Computed values

RbCrI₃ (C2/m, #12) (spins alternating (001) planes) was studied in TPSSh, where its net spin moment equals 0.00 μB per atom.

Within r2SCAN, MnCo₃Al₂ (P3̄m1, #164) is found to have a net spin moment of 0.76 μB per atom.

Within SCAN, CoCuAs (P4/nmm, #129) is found to have a net spin moment of 0.15 μB per atom.

Fe3Ir2PdNi6 (Pmm2) was studied in HSE06, where its net spin moment equals 1.38 μB per atom.

dicobalt boride (Co₂B) (I4/mcm, #140) (at 5 GPa) was studied in PBEsol, where its net spin moment equals 0.57 μB per atom. Experimentally, Co2B (I4/mcm) at ambient pressure has a saturation moment per atom of 0.507 μB (printed per 3d atom).

TlMnF6 (R-3) was studied in HSE06, where its net spin moment equals 0.50 μB per atom.

Within SOGGA, IrNi₅CuAu (Immm, #71) (remark: doubtful) is found to have a net spin moment of 0.18 μB per atom.

Within DD-PBE0, Ba₃Gd₂Se₆ (I4/mmm, #139) is found to have a net spin moment of 1.27 μB per atom.

Cs₂KTiF₆ (Fm3̄m, #225) (-0.75% biaxial strain in the (111) plane) was studied in PBEsol, where its net spin moment equals 0.10 μB per atom.

Within r2SCAN+D3(BJ), VSn₃S₈ (P3m1, #156) is found to have a net spin moment of 0.08 μB per atom.

lanthanum iron oxide (LaFeO₃) (P4/mbm, #127) was studied in PBEsol, where its net spin moment equals 0.57 μB per atom. As measured, LaFeO3 (orthorhombic perovskite, Pnma) has a saturation moment per atom of 0.0088 μB (single crystal, in a saturating field, weak ferromagnetic moment of canted antiferromagnet).

Within PBEsol, Sr₂NiSeO₆ (I4/m, #87) (remark: not the ground state) is found to have a net spin moment of 0.20 μB per atom.

Co₃Ni₇ (Amm2, #38) (-1% uniaxial strain along [100]) was studied in r2SCAN, where its net spin moment equals 1.04 μB per atom.

RhNiAl (P3m1, #156) was studied in LDA (remark: doubtful), where its net spin moment equals 0.00 μB per atom.

Within LDA, Li₂ReCl₆ (P3̄1m, #162) (on the lattice of Li2ReBr6) is found to have a net spin moment of 0.33 μB per atom.

Within PBEsol, Sr₈NbRuO₁₂ (R3̄, #148) is found to have a net spin moment of 0.05 μB per atom.

MgV2P2O10 (C2/m) was studied in LDA+U, where its net spin moment equals 0.13 μB per atom.

Within PBEsol, TiNbCr2N4 (Pmm2) (at 4.5 GPa) is found to have a net spin moment of 0.44 μB per atom.

Within r2SCAN, Cr₅Ir (P4/mmm, #123) (at 2 GPa) (remark: doubtful) is found to have a net spin moment of 0.42 μB per atom.

Within optPBE-vdW, FeGe₂F₆ (P1̄, #2) is found to have a net spin moment of 0.44 μB per atom.

TmCuGe (P6₃mc, #186) (+2.4% uniaxial strain along [11-20]) was studied in PBEsol, where its net spin moment equals 0.51 μB per atom.

Within LAK, Co2O3 (Ia-3) (on the lattice of Mn2O3) is found to have a net spin moment of 1.02 μB per atom.

Within PBEsol, Fe₈Rh₃Pt₂Ni₃ (Amm2, #38) is found to have a net spin moment of 1.54 μB per atom.

Within HSE06, Al₅CoPd₃Pt (Pmm2, #25) is found to have a net spin moment of 0.15 μB per atom.